## TaRe2 [P-3m1]
PET-OMat-S (machine-learned potential) results
bulk modulus: 285 GPa

## Zn2MgSSe2 [I-4m2]
PET-OMAD-S (machine-learned potential) results
bulk modulus: 60 GPa

## ZnSiN2 [R3m], (0001) biaxial strain, ε = -1.5%
PBE+D3(BJ) results
bulk modulus: 195 GPa

## NaCl-type ScS, under 2.5 GPa
PBEsol results
bulk modulus: 121 GPa

## Ga8CaSr [Cmmm]
PBE results
bulk modulus: 50 GPa

## CuAgGe2 [P-3m1]
PET-OMat-S (machine-learned potential) results
bulk modulus: 66 GPa

## Li2SiO3 [Cmc2_1]
PET-OMAD-S (machine-learned potential) results
bulk modulus: 77 GPa

## B1 BaSe
LDA results
bulk modulus: 44 GPa
measured: bulk modulus = 41.5 GPa

## Al2AgCo [Fm-3m]
r²SCAN results
bulk modulus: 149 GPa

## zinc-blende InP [F-43m], uniaxial strain ε = -1.5% along [001]
PBEsol results
bulk modulus: 68 GPa
measured: unstrained InP (F-43m): bulk modulus = 72.7 GPa

## Mo2TaTi [P4mm]
MACE-MPA-0 (machine-learned potential) results
bulk modulus: 209 GPa

## AlInN2 [R3m]
PET-OMAD-S (machine-learned potential) results
bulk modulus: 159 GPa

## wurtzite ZnSe [P63mc]
Stillinger-Weber (force field) results
bulk modulus: 63 GPa
measured: ZnSe (zincblende, F-43m): bulk modulus = 62 GPa (ultrasonic)

## AlNb [I4_1/amd]
PBEsol results
bulk modulus: 153 GPa

## Mo2WTa [F-43m]
PBEsol results
bulk modulus: 274 GPa

## TiMoC [P3m1]
PET-OMat-S (machine-learned potential) results
remark: doubtful: the cell is unstable against strain in DFT
bulk modulus: 210 GPa